DFT results

DFT-PBEsol gives Hg4S3Se [Pmn21] a lowest optical phonon at the zone centre (negative if imaginary) of 22.08 cm⁻¹.